| Compound | Symmetry | Method | Result |
|---|---|---|---|
| C14H12O2 | P-1 | HSE06 | theoretical band gap 4.19 eV |
| CaZn5 | Cmcm | r2SCAN | field gradient Vzz (Ca) 1.51 ×10²¹ V/m²; field gradient's asymmetry (Ca) 0.08; quadrupole coupling size (Ca) 1.49 MHz; highest NQR line (Ca) 0.320 MHz |
| Sc6Zn2CO | Fm-3m | r2SCAN | states at the Fermi level 0.24 per eV per atom |
| LiNi$_{2}$AtO$_{6}$ | R3 | r2SCAN+U | formation energy -0.97 eV/atom |
| Bi3GaO6 | P21/c | r2SCAN | bulk over shear modulus 2.66; longitudinal sound speed 4.70 km/s; transverse sound speed 2.35 km/s; mean sound speed 2.64 km/s; Debye temperature 327 K; minimum lattice thermal conductivity 0.91 W/(m K) |
| Zn$_{2}$P$_{2}$Se$_{6}$ | C2/m | r2SCAN+rVV10 | volume 23.0 Å³/atom |
| Sr$_{3}$Tl$_{2}$Pb | Cmmm | r2SCAN | states at Fermi level with spin-orbit coupling 0.46 per eV per atom |
| LaPd$_{3}$Ge$_{2}$ | C2/m | r2SCAN | states at the Fermi level per eV per atom of its element (La 5d) 0.54; states at the Fermi level per eV per atom of its element (La 4f) 0.075; states at the Fermi level per eV per atom of its element (Pd 4d) 0.28; states at the Fermi level per eV per atom of its element (Ge 4s) 0.030; states at the Fermi level per eV per atom of its element (Ge 4p) 0.47 |